HfZrN2 [Pmmn] by DFT-r2SCAN -> volume 11.8 Å³ per atom
GaAl3P3As [Cm] by DFT-PBEsol -> volume 21.0 Å³ per atom